Zn4Li4AsP3 (space group No. 215) by DFT (LDA) → polycrystalline longitudinal elastic wave velocity vl 5.978 km s⁻¹, transverse acoustic velocity vT in polycrystalline form 3.617 km s⁻¹, Debye temperature ΘD from the average sound velocity 480.9 K
molybdenum ditelluride (space group No. 11), freestanding sheet, thickness 1 layer by rev-vdW-DF2 → enthalpy of formation -0.13 eV per atom
TiZrHfN3 (space group No. 44), neutral N-site vacancy (site 3 of 3), calculated in a cell of 30 atoms by DFT-PBEsol → average outward movement of the atoms coordinating the defect site 0.067 Å, largest atomic shift in the host crystal 0.110 Å
Sc2YN3 (space group No. 47), Mg on the Y site, 1 out of 4 by SevenNet-0 (machine-learned potential) → substitution energy 2.02 eV